We ran MS-B86bl on CoPtNi2Al4 in I4mm (remark: doubtful: it includes the strain energy of another functional's geometry) and found that its E_f is -0.7 eV/atom.
We ran rSCAN on AgNa2VSe4 in #121 (remark: doubtful: it includes the strain energy of another functional's geometry) and found that its E_f is -0.8 eV/atom.
We ran PBEsol on HfCoSi in #166 and found that its E_f is -0.4 eV/atom.
When Ba3TiAl2O9 in #164 is calculated with GAM, the E_f is -2.2 eV/atom.
We ran PBEsol on FeNi4Zn2Sn in #123 (remark: not the ground state) and found that its E_f is -0.1 eV/atom.
When BaZnIn in #187 is calculated with PBEsol, the E_f is -0.3 eV/atom.
We ran rMS-RPBEl on Re3Co in #194 (remark: doubtful: it includes the strain energy of another functional's geometry) and found that its E_f is -0.1 eV/atom.
When GeNiSi in #62 is calculated with PET-OMat-S (machine-learned potential), the E_f is -0.1 eV/atom.
When Mo4Rh8Co3Ru in Cm is calculated with PBEsol, the E_f is -0.2 eV/atom.
We ran r2SCAN-L on HfWAg in P4/nmm (remark: doubtful: it includes the strain energy of another functional's geometry) and found that its E_f is 0.0 eV/atom.
We ran MS-B86bl on PtSi4 in #68 and found that its E_f is -0.2 eV/atom.
We ran vdW-DF-cx on Mo2NiCo in #123 (remark: doubtful) and found that its E_f is 0.0 eV/atom.
When Zr3NbN in #221 is calculated with HSE06 (remark: doubtful: it includes the strain energy of another functional's geometry), the E_f is -0.7 eV/atom.
We ran SCAN on Ba3As2Bi in #189 (remark: doubtful: it includes the strain energy of another functional's geometry) and found that its E_f is -1.2 eV/atom.
We ran PBEsol on BaSrCaRuO6 in #216 (remark: not the ground state) and found that its E_f is -2.3 eV/atom.
When La2PtSb2 in #194 is calculated with r2SCAN, the E_f is -1.4 eV/atom.
We ran SevenNet-l3i5 (machine-learned potential) on ordered In0.5Al0.5Ag3 in #123 and found that its E_f is -0.1 eV/atom.
When Mg3LiHg2 in #123 is calculated with WC, the E_f is -0.3 eV/atom.
We ran N12 on RuTeCl in #1 (remark: doubtful: it includes the strain energy of another functional's geometry) and found that its E_f is -0.2 eV/atom.
We ran WC on BaPdSe2O6 in #15 (remark: doubtful: it includes the strain energy of another functional's geometry) and found that its E_f is -1.3 eV/atom.
We ran MACE-MPA-0 (machine-learned potential) on BaTi2AlO6 in #8 and found that its E_f is -2.9 eV/atom.
When Pb3Sn2HgS6 in #12 is calculated with PBEsol, the E_f is -0.4 eV/atom.
We ran optB88-vdW on Li2MgI4 in #65 (remark: doubtful: it includes the strain energy of another functional's geometry) and found that its E_f is -1.5 eV/atom.
We ran SevenNet-l3i5 (machine-learned potential) on La2RhIn8 in P4/mmm and found that its E_f is -0.5 eV/atom.
We ran r2SCAN+D3(BJ) on TaTiVWS8 in P2/m and found that its E_f is -1.2 eV/atom.
When Cu2TeS in Cmc21 is calculated with HSE06 (remark: doubtful: it includes the strain energy of another functional's geometry), the E_f is -0.1 eV/atom.
We ran PBEsol on Ba2Si3Ge in Imm2 and found that its E_f is -0.4 eV/atom.
We ran PBEsol on Mn2Ni2Au in P4/mbm and found that its E_f is 0.1 eV/atom.
We ran LDA on C3F5AuClN in #11 (remark: doubtful: it includes the strain energy of another functional's geometry) and found that its E_f is -1.0 eV/atom.
We ran WC on MgCoGe in P4/nmm (remark: doubtful: it includes the strain energy of another functional's geometry) and found that its E_f is -0.3 eV/atom.
We ran RPA@r2SCAN on Ti3MoC4 in #139 and found that its E_f is -0.7 eV/atom.
When Co3Cu in #59 is calculated with PBEsol, the E_f is 0.1 eV/atom.